Calculated properties

HSE12s gives a neutral Au vacancy (site 3 of 5) in Ca4Au5Si3 (space group Cm) (36-atom cell) (remark: doubtful: the average over energy may be far from the value at the Fermi level itself, and can even change the other way) a density of states within about 0.4 eV of the Fermi energy of 0.262 states/eV per atom. DFT-r2SCAN gives the (0001) surface of La3Co3Bi (space group P63/m) (8.5 Å film) a density of states within about 0.2 eV of the Fermi energy of 0.554 states/eV per atom, a DOS spin polarization near EF of -23.72 % and a max. atomic spin moment ms of 0.589 μ_B. DFT-r2SCAN predicts that CoNiCuAl2 (space group P3m1) has a unit cell dimension a of 3.926 Å and a unit-cell parameter c of 4.850 Å. DFT (LDA) gives the Va(Bi)^0 defect (site 1 of 2) in Ca8Bi5S (space group I-4) (28-atom cell) (remark: doubtful: the average over energy may be far from the value at the Fermi level itself, and can even change the other way) a density of states within about 0.4 eV of the Fermi energy of 0.129 states/eV per atom. DFT-HSE06 predicts that the Sr2Ti2AsSbOF2(100) surface (space group I4mm) (6.1 Å film) (remark: doubtful: it includes the strain energy of another functional's geometry) has an E_surf of 1.01 J m-2. DD-RSH-CAM predicts that the Se(Sb)^0 defect (site 1 of 2) in ordered KSbSe0.5Te1.5 (space group P1) (32-atom cell) has a calculated electronic gap between occupied and empty levels of 0.883 eV, a net magnetic moment of the simulation cell (spin only) of 1 μ_B and a max. atomic spin moment ms of 0.234 μ_B. DD-RSH-CAM predicts that S substituting for O (next to 2 Ga and 1 Ge) in alpha-Ga4GeO8 (space group C2/m) (6.25% S) has a calculated largest gap near EF of 4.584 eV and a calculated electronic gap between occupied and empty levels of 4.584 eV. MACE-MPA-0 (machine-learned potential) gives MnCu3Te4 (space group P-43m) an E_form of -0.15 eV/atom.